TlCuAgInCl6 (R3)
functional: GGA-PBEsol
arithmetic mean of the Voigt and Reuss shear moduli: 5.64 GPa
polycrystalline Young's modulus (Hill): 15.29 GPa
Γ-point frequency of the computational cell's topmost phonon branch: 267.4 cm^-1
Voigt-Reuss-Hill Poisson ratio ν$_{VRH}$: 0.355
polycrystalline longitudinal elastic wave velocity v$_l$: 2.429 km s⁻¹
polycrystalline transverse sound velocity: 1.151 km s⁻¹